Compound & Space group & Case & Method & Nearest-neighbor distance of Cd at the dislocation core, charge state +1 [angstrom] & net atomic charge of Cd at the dislocation core from Löwdin population analysis, charge state +1 [e] & Distance of the lowest-energy site from the dislocation core centre, charge state +1 [angstrom] & Excess Voronoi cell volume in the defect-free core at its preferred segregation site (charge state +1) [%] \\
\hline
InP & F-43m & Cd_In substitutional defect at a 90° Shockley partial with In core, Burgers vector 1/6⟨112⟩, line along ⟨110⟩, glide plane (111), core structure: glide set, with the double-period reconstruction, one defect per 16.7 Å of line & DFT-r2SCAN & 2.48 & 1.24 & 3.5 & 8.8 \\